When an H atom (neighbours Zn at 1.79 Å (which has 4 O), Zn at 1.82 Å (4 O); nearest O at 2.42 and 2.57 Å) with the most spin in its sphere at interstitial H (charge 0; as H on metal; nearest metals Zn at 1.8 Å, Zn at 1.8 Å, Zn at 3.4 Å, Zn at 3.4 Å and Ga at 3.5 Å) in amorphous InGaZnO4 of low density (5.53 g/cm³) is calculated with DFT-r2SCAN (remark: a learned potential made the glass; this form is never the stable one in HSE06), the isotropic ¹H hyperfine coupling is 900 MHz, the principal ¹H hyperfine value (smallest in size) is 898 MHz, the principal ¹H hyperfine value (middle in size) is 899 MHz and the principal ¹H hyperfine value (largest in size) is 902 MHz.